Simulation summary

formula; symmetry; case; method; remark; result
Pt2AgAu; P2/m; +1% biaxial strain in the (001) plane; PBEsol; -; "D(E) averaged from about 0.2 eV below to about 0.2 eV above E_F 0.534 states/eV per atom; Fermi velocity averaged over the Fermi surface 5.768 10⁵ m/s; strain energy 3.514 meV atom⁻¹; average in-plane normal stress (+ tensile, − compressive) 3.283 GPa"
V2CrFe; Fm-3m; -; RPA@PBEsol; doubtful: it includes the strain energy of another functional's geometry; heat of formation -0.13 eV atom⁻¹
W2TiC3; Cm; -; r2SCAN; -; electron-phonon resistivity at 300 K 82.6 μΩ-cm
TaVIr2O8; Immm; -0.5% biaxial strain parallel to (001); r2SCAN; -; net spin moment 0.05 Bohr magnetons per atom